Within LAK with a full core hole on r²SCAN geometries, an O atom (neighbours Ga at 1.88 Å (which has 4 O), Ga at 1.91 Å (4 O), In at 2.29 Å (5 O); 2.28 Å from the defect) at an O vacancy (charge +2; the missing O was bonded to 2 In and 1 Ga; nearest metals In at 1.9 Å, In at 2.5 Å, Ga at 2.7 Å, Ga at 3.4 Å and In at 3.8 Å) in low-density a-InGaZnO₄ model with ρ = 4.75 g·cm⁻³ (1 eV broadening, energies calibrated against the measured ZnO peak) (remark: not checked against measurements; a learned potential made the glass) is found to have a peak cross-section of the O K-edge absorption (1st of 3 peaks) of 0.93 Mb, a peak cross-section of the O K-edge absorption (2nd of 3 peaks) of 0.99 Mb and a peak cross-section of the O K-edge absorption (3rd of 3 peaks) of 0.71 Mb.

Within r²SCAN with a full core hole, an O atom (neighbours Zn at 2.00 Å (which has 4 O), In at 2.12 Å (5 O), In at 2.20 Å (4 O), Zn at 2.27 Å (5 O); 2.88 Å from the defect) at an O vacancy (charge 0; the missing O was bonded to 3 In and 1 Zn; nearest metals Zn at 1.9 Å, In at 1.9 Å, In at 2.1 Å, In at 2.3 Å and Ga at 3.3 Å) in amorphous In-Ga-Zn oxide (In:Ga:Zn = 2:1:3) (1 eV broadening, energy scale calibrated to ZnO's measured peak) (remark: not checked against measurements; a learned potential made the glass) is found to have a peak cross-section of the O K-edge absorption (1st of 5 peaks) of 0.53 Mb, a peak cross-section of the O K-edge absorption (2nd of 5 peaks) of 0.73 Mb, a peak cross-section of the O K-edge absorption (3rd of 5 peaks) of 0.88 Mb, a peak cross-section of the O K-edge absorption (4th of 5 peaks) of 0.81 Mb and a peak cross-section of the O K-edge absorption (5th of 5 peaks) of 0.33 Mb.